Task: estimate the harmonic transition-state theory on optB88-vdW//rev-vdW-DF2 result for H$_2$O$_2$(a) → 2 OH(a) over Mo(110) (remark: the same calculation in rev-vdW-DF2 missed its lab check on barriers; no saddle, as the path falls straight to the products; a reactant or product has no intact minimum).
Answer: log10 of the reverse rate constant in s⁻¹ at 300 °C, per site at unit coverages -32.3

Task: estimate the harmonic transition-state theory on rev-vdW-DF2 result for the reaction Rh(EtCp)(cod)* + O* → Rh(cyclo[C(CHCH3)CHCHCHCH])(cod)* + OH* on Rh(211) (cod: 1,5-cyclooctadiene) (remark: this method missed its lab check on barriers; a bond is so stretched that an adsorbate may be little more than its pieces; an adsorbate's ring lies on the surface, and has nearly left its metal; the barrier may be far too high, as the path may not begin at the reactant's lowest pose).
Answer: log10 of the reverse rate constant in s⁻¹ at 300 °C, per site at unit coverages -10.0

Q: What does harmonic transition-state theory on optB88-vdW//rev-vdW-DF2 give for the reaction Ru(chd)(CO)2* → Ru(chd)(CO)* + CO* on Ru(10-15) (chd: 1,3-cyclohexadiene) (remark: the same calculation in rev-vdW-DF2 missed its lab check on barriers; an adsorbate's ring lies on the surface, and has nearly left its metal)?
A: The log10 of the reverse rate constant in s⁻¹ at 300 °C, per site at unit coverages is 12.6.

Q: What does harmonic transition-state theory on rev-vdW-DF2 give for the reaction Co(CO)3(NO)* → Co(CO)2(NO)* + CO* on Co/Si-terminated CoSi2(110) (remark: this method missed its lab check on barriers; the barrier may be far too high, as the path may not begin at the reactant's lowest pose; it probably has a faster way to split; the saddle is mainly another motion than the bond's breaking)?
A: The log10 of the reverse rate constant in s⁻¹ at 300 °C, per site at unit coverages is 2.0 and the log10 of the fraction of gas-phase collisions with the surface that lead to reaction at 300 °C is 0.0.

Q: What does harmonic transition-state theory on RPBE//rev-vdW-DF2 give for the reaction SiH$_3$CH$_3$* → CH$_3$* + SiH$_3$* on Si-terminated tetragonal MoSi$_2$(112) precovered with 2.4 (CH$_3$)$_3$CN per nm² (1.65 nm² cell) (remark: a structure isn't fully relaxed; the barrier may be too low, as DFT didn't follow the whole path)?
A: The log10 of the reverse rate constant in s⁻¹ at 300 °C, per site at unit coverages is -0.8 and the log10(reaction probability per collision from the gas) at 300 °C, site blocking by the layer ignored is -22.9.